Calculated properties

a-In–Ga–Zn–O with cation ratio In:Ga:Zn = 1:3:6, O atom (bonded to 1 Ga and 2 Zn at 1.85 to 2.03 Å), defect-free, quenched sample 8 by HSE06 on r2SCAN geometries (remark: such values missed their lab check; a learned potential made the glass) → C_Q (e²qQ/h) of ¹⁷O 5.77 MHz
first transition state in the aqueous cleavage of the Ge-Ge bond of Ge(GeH3)(OH)2-GeH3 (a cluster model of germanium) by HF2⁻, no further explicit waters, etchant at 1 mol/L, associative path; at this point: Ge-F forms by B3LYP-D4/C-PCM → internuclear distance of the scissile Ge–Ge bond to the leaving group 2.438 Å, imaginary frequency (absolute value) 89 cm-1, d(Ge–F) of the forming bond 2.522 Å, ∠(incoming group···central atom–leaving group) 80 °
P42/nmc tetragonal ZrO2:N (3.12% of anion sites) with charge-compensating V_O (1.56% of O sites), clamped to the polar phase's (111) plane at +2% biaxial strain, in its own lowest orientation, Zr32O61N2 cell by r2SCAN+rVV10 (remark: not checked against measurements; the tetragonal cell is distorted, and is tetragonal only on average) → calculated band gap Eg (counting any defect levels) 4.00 eV
Fe_1 on Au(100) by transition-state theory on r2SCAN+rVV10 (remark: this method missed its lab check on barriers) → per-path rate constant for hopping in the lowest-barrier direction at 25 °C 2.9e-05 s⁻¹, per-path rate constant for hopping in the lowest-barrier direction at 100 °C 0.087 s⁻¹, per-path rate constant for hopping in the lowest-barrier direction at 250 °C 800 s⁻¹, per-path rate constant for hopping in the lowest-barrier direction at 400 °C 130000 s⁻¹
N2H4(ads) → NH2NH(ads) + H(ads) on Mo(110) at a PF3 precoverage of 3.6 nm⁻², 1.12 nm² cell by harmonic transition-state theory on rev-vdW-DF2 (remark: this method missed its lab check on clean surfaces' barriers; the barrier may be too high, as the path starts above the reactants' lowest state) → log10 k_fwd (s⁻¹) at 200 °C 5.4, log10 k_fwd (s⁻¹) at 300 °C 6.7, log10 k_fwd (s⁻¹) at 400 °C 7.7, log10 of the reverse rate constant in s⁻¹ at 300 °C, per site at unit coverages -2.9
monoclinic ZrO2, Zr-site Nb next to the O self-interstitial, charge -2, spin 1/2, about C1 symmetry, nucleus: Nb with 8 O at 2.04 to 2.39 Å, part of the defect and with the most spin by PBEsol on HSE06 geometries (remark: transition-metal guests' couplings missed their lab check; much of the isotropic part may be the PAW potential's error; the PAW potential put a test molecule's isotropic part far off; the orbital term is left out, and may be large) → ⁹³Nb isotropic hyperfine coupling constant -136 MHz
a free-standing (110) film of 10 cation layers cut from rock salt (Fm-3m) GaN, 2×2 cell, with 3 H2O taken up on each face per 50 Å² cell by r2SCAN+rVV10 (remark: not checked against measurements) → bulk energy of the source polymorph relative to wurtzite (P63mc) 867.8 meV per cation
6-atom niobium nucleus on α-cristobalite SiO2(101) bearing 4.9 single (non-geminal) silanols per nm², lowest heaped or upright form by r2SCAN+rVV10 → min. d(Nb–Nb), intracluster 2.40 Å, nearest-neighbor distance to a surface O atom 2.20 Å, cluster charge by Bader (QTAIM) partitioning 1.19 e, Hirshfeld-partitioned net spin moment on the supported cluster 0.0 μ_B, cluster adhesion energy referenced to the unrelaxed gas-phase cluster in its supported shape (positive means bound) 3.43 eV
uncoated RuAl(110) substrate, ordered monolayer of the phosphonic acid C4H11O3P (R-PO(OH)2 → RPO3H* + ½ H2, R = butyl), 3.99 molecules per nm², 1 per cell by rev-vdW-DF2 (remark: this kind of calculation missed its lab check; r2SCAN+rVV10's magnetism here may be an artefact; such tilts were far too large) → cant angle of the chains from the surface normal 49 °
bare (101) surface of anatase TiO2, C atom (bonded to 2 O and C) of intact adsorbed CF3COOH, coverage 0.86 per nm² by r2SCAN+rVV10 → minimum C–O bond length 1.23 Å, longest C–O bond length 1.28 Å, bond length d(C-C) 1.55 Å, z − z(top heavy atom of the adsorbate-free surface) 1.9 Å
non-crystalline Hf2Si2O5N2, one He atom by r2SCAN on r2SCAN+rVV10 geometries (remark: not checked against measurements; a learned potential made the glass; in some cells a structure isn't fully relaxed) → median diffusion activation energy ED (5 cells, maximum along the most favourable pathway through the glass, measured from the most stable site) 0.86 eV
Si–Si backbond rupture by OH⁻ in an aqueous medium at a Si(111) site modeled as a SiH-Si corner of a Si10 cage with H termination, 3 further explicit waters, etchant at 1 mol/L, associative path by LC-ωPBE-D3(BJ)/SMD//B3LYP-D4 (remark: this method missed its lab check) → overall free-energy barrier ΔG‡ (25 °C, largest climb from the reactants or any earlier minimum) 76.2 kJ/mol, log10 of the pseudo-first-order Eyring rate constant per bond in s⁻¹ at 25 °C and 1 mol/L etchant -0.6
zinc-blende GaAs, Ga-site Sn next to a vacancy on the Ga sublattice, charge 0, spin 1, about Cs symmetry, nucleus: Sn with 4 As at 2.58 to 2.61 Å, part of the defect, 5.93 Å from the atom with the most spin by DD-PBE0 on HSE06 geometries (remark: probably depends on the cell's size) → Voronoi spin population of the atom 0.008 electrons
amorphous In2O3, O atom (bonded to 4 In; 3.43 Å from the defect) at an O vacancy holding one H (charge +1; as H on metal; the missing O was bonded to 4 In; nearest metals In at 2.1 Å, In at 2.1 Å, In at 2.4 Å, In at 2.5 Å and In at 3.5 Å) by LAK on r2SCAN geometries (remark: such values missed their lab check; a learned potential made the glass) → C_Q (e²qQ/h) of ¹⁷O 1.15 MHz
gas-phase oxidative addition Ir(EtCp)(CO) + SiH2Cl2 → IrH(SiHCl2)(EtCp)(CO) by PBE0-D3(BJ)//ωB97X-D3(BJ) (remark: the same calculation in ωB97M-V missed its lab check on transition metals' reaction enthalpies; strong spin-orbit coupling is left out) → enthalpy of reaction at 298 K -327.7 kJ/mol
parallel-plate capacitor of wurtzite-type Al0.67Sc0.33N(0001) with both Pt(111) plates grounded, 8 cation planes thick, ordered alloy with zigzag chains of the rarer cation, fcc Pt strained to fit the film, abrupt single-domain model, polarized from bottom to top, with one added N atom in the layer of cation plane 7 from the bottom, one per 55 Å², neutral cell, planes counted from the interface that the polarization points away from by r2SCAN+rVV10 (remark: not checked against measurements) → mean net Bader charge on the cations of cation layer 7 2.22 e, mean net Bader charge on the cations of cation layer 8 2.19 e
CH3N(CH)CH2/Ni2Al3(10-11) (Al-terminated) by rev-vdW-DF2 (remark: this method missed its lab check) → ΔEf (vs. CH4(g), NH3(g), H2(g)) 2.07 eV
gaseous Ru(dmae), name: (2-dimethylaminoethoxo)ruthenium by binary-encounter-Bethe (BEB) theory on G0W0 levels//ωB97X-D3(BJ) (remark: not checked against measurements; a ground state's spin is unsure) → total electron ionization (EI) cross-section maximum 26.5 Å², electron energy at which the ionization cross section peaks 70 eV
germanium-doped wurtzite ZnO (2.08% of the cation sites) with 2.08% compensating cation vacancies, stress-free, one quasi-random Zn46GeO48 cell, single domain by DFT (PBEsol) (remark: not checked against measurements) → elastic constant C11 188 GPa, elastic constant C12 113 GPa, elastic constant C13 100 GPa, elastic constant C33 202 GPa, elastic constant C44 35 GPa
beta-Si3N4 (P6_3/m), interstitial Ir atom, charge +1, spin 1, about S6 symmetry by PBEsol on HSE06 geometries → integrated spin density summed over all Ir sites 1.44 electrons, integrated spin density summed over all N sites 0.53 electrons, integrated spin density summed over all Si sites 0.02 electrons
cleavage of the W–O bond by HF in water for the WO2(OH)-OWO2OH cluster model of WO3, 1 further explicit water, etchant at 1 mol/L, a path on which the metal first binds the new group by ωB97M-V/SMD//B3LYP-D4 (remark: this method missed its lab check; includes the metal's uptake of water; the metal may hold too few waters; forms with a further bridge, which can be much lower, were left out) → E_elec(RC) rel. to isolated reactants -34.9 kJ/mol, TS1 electronic energy relative to infinitely separated reactants (W-F bond forming, H transferring) -27.6 kJ/mol, electronic energy of the intermediate (bond intact, new non-water ligand on the metal) relative to separated reactants -100.6 kJ/mol, product complex (PC) electronic energy relative to infinitely separated reactants -58.0 kJ/mol
the reaction RhCl(CO)2* → Rh(CO)2* + Cl* on Al/Rh-terminated RhAl(110) precovered with 11.9 H per nm², 1.01 nm² cell by r2SCAN+rVV10//rev-vdW-DF2 (remark: the same calculation in rev-vdW-DF2 missed its lab check on clean surfaces' barriers; the barrier may be too high, as the path starts above the reactants' lowest state; the saddle has no imaginary mode on a rigid slab; the clean surface's value is doubtful) → change in apparent activation energy relative to the clean surface, both measured from the gas phase 1.07 eV
Mo3Si (Pm-3n), interstitial P, most stable site, P taken from P2 gas by r2SCAN+rVV10 on rescaled r2SCAN geometries (remark: not checked against measurements) → dissolution energy neglecting zero-point vibrations 4.36 eV, zero-point-corrected dissolution energy (zero-point term from r²SCAN) 4.41 eV
GaF3(01-12), fivefold site, ligand transfer F* + SiCl2(CH3)2 → Cl* + SiFCl(CH3)2, which hands Cl to a top Ga atom (originally bonded to 5 F), 2.01 nm² cell by rev-vdW-DF2//r2SCAN+rVV10 (remark: not checked against measurements) → energy of the deepest well located, relative to the separated reactants -1.77 eV
Ru in place of Si at the Σ = 5 (310) symmetric tilt grain boundary (tilt axis [001]) in fluorite NiSi2, one solute atom per 0.92 nm² by RPBE (remark: not checked against measurements; may depend strongly on the coverage; the fracture surfaces are metastable; the cut leaves faces that lie above the crystal's plain ones) → Rice-Wang strengthening energy per solute atom (positive = strengthening, negative = embrittling), solute left at its as-cleaved site 1.03 eV
interstitial O near the orthorhombic Hf0.5Zr0.5O2(100)/amorphous SiO2 interface, 0.8 Å into the amorphous SiO2 from interface 2, bonded to 1 O + 1 Si at charge +2, bonded to 1 Hf + 2 Si at charge -2 by HISS (remark: one site in one model; a metastable level in HSE06; the same calculation in HSE06 missed its lab check) → Et − EV (0/-1, o-Hf0.5Zr0.5O2) 4.04 eV
non-crystalline Ga-Zn oxide of metal composition Ga:Zn = 1:1, O atom (bonded to 2 Ga and 2 Zn; to 1 Ga and 2 Zn without the defect; 3.90 Å from the defect) at an O vacancy holding two H (charge 0; as two H on metals; the missing O was bonded to 2 Ga and 1 Zn; nearest metals Ga at 1.8 Å, Zn at 2.0 Å, Zn at 3.0 Å, Zn at 3.1 Å and Ga at 3.2 Å) by DFT (r2SCAN) (remark: not checked against measurements; a learned potential made the glass; includes a lasting rearrangement of the glass; with the core hole its sign may differ) → O 1s XPS binding energy shift (initial-state approximation) referenced to the mean of all O sites in the defect-free film 0.08 eV, initial-state O 1s core-level binding energy shift relative to the same atom in the defect-free structure 0.46 eV
adsorbed Bi monomer on fully F-capped Si(111) (one F per topmost Si) by DFT (PBEsol) (remark: the same calculation in r2SCAN+rVV10 missed its lab check on metal adatoms; the adatom is metastable, as it's lower once it enters or rearranges the surface; an idealized termination) → E_ads (vs. isolated atom, negative = bound) -0.061 eV
Ge(110):H, one H on each top Ge atom, after substituting Br for 6.6 H per nm², 1.36 nm² cell by rev-vdW-DF2//r2SCAN+rVV10 (remark: r2SCAN+rVV10 missed its lab check on level shifts) → vacuum-level shift ΔE_vac from the unmodified surface, with the slab-interior potential as reference 1.21 eV
amorphous HfO2 with 6.7 OH per nm², C atom (bonded to 3 H and C; one of 3 alike) of intact adsorbed tBuNH2, coverage 0.84 per nm² by r2SCAN+rVV10 (remark: one small patch, and a learned potential made the glass) → minimum C–H bond length 1.09 Å, longest C–H bond length 1.10 Å, bond length d(C-C) 1.52 Å, z − z(top heavy atom of the adsorbate-free surface) -0.5 Å
WN (Pm-3m), Ga on W's site by optB86b-vdW on r2SCAN geometries (remark: not checked against measurements) → solution energy of Ga relative to bulk Ga and bulk W 2.75 eV
amorphous Si2N2O with 1.7 NH2, 3.4 OH and 3.4 NH per nm², etch step (*NH)2(*O)Si(OH) + HF(g) + HF(g) → (*NH)(*O)SiF(OH) + *NH2 + HF(g) (HF breaking the Si-N back bond, with a second HF as the proton's relay), at the Si that starts bonded to O at 1.62, O at 1.66, N at 1.70 and N at 1.73 Å, whose 1.73 Å bond breaks, 1.18 nm² cell by r2SCAN+rVV10 (remark: this method missed its lab check on barriers; a higher saddle may lie on the way; its edge-sharing tetrahedra may be unusually reactive; one patch of a glass that a learned potential made; one site of one small amorphous model; the surface is metastable, as it has a lower form) → activation energy from the adsorbed state 0.84 eV, ΔE‡ measured from the separated reactants -0.94 eV, activation energy of the reverse reaction starting from the adsorbed products 0.91 eV